r2SCAN gives Rh3Pt (C2/m, No. 12) an interband ε2 at 0.5 eV of 143, an interband ε2 at 0.75 eV of 75, an interband ε2 at 1 eV of 60, an interband ε2 at 1.25 eV of 49, an interband ε2 at 1.5 eV of 42 and an interband ε2 at 2 eV of 27.